Calculated properties

Si: the Si(001) surface with 1 C, 3 O and 2 H added, structure c2b8c0; DFT-r2SCAN; energy relative to the starting structure -6.13 eV
zinc-blende BePo (#216); r²SCAN+rVV10; ρ 7.24 g/cm³; energy relative to competing phases -105 meV per atom; E_coh 3.28 eV per atom; vs expt.: density = 7.3 g/cm³ (sphalerite)
Cl–Si–NH–Si–CH3 dimer at ε = +1%; Quantum ESPRESSO (PBE, equivalent core); 2p core-level shift (CLS) of the left silicon atom 1.25 eV
CuGaO2:Mg (N_Mg = 10^20.7 cm⁻³, T_growth = 1100 °C, anion share = 1, Cu share = 0.5); our DFT code (r²SCAN); log₁₀ of the hole density in cm⁻³ 20.30; log₁₀(solubility/cm⁻³) 21.49; chemical potential excess over saturation -0.450 eV
Ni2ZrAl (Fm-3m), (110) surface, no spin; DFT-r2SCAN; surface energy σ 1.76 J m⁻²
Cu(0.12% In) alloy with 200 nm grains separated by Σ5(100) twist boundaries; PBE segregation energy in McLean's isotherm; solute concentration in the grain interior 0.084 at%
GaSbO4 (#109); DFT-r2SCAN; formation energy -1.80 eV per atom
UHf2Hg2 (I4/mmm); DFT-r2SCAN; ρ 14.86 g/cm³; energy relative to competing phases 210 meV per atom; E_coh 3.75 eV per atom; D(EF) 0.82 per eV per atom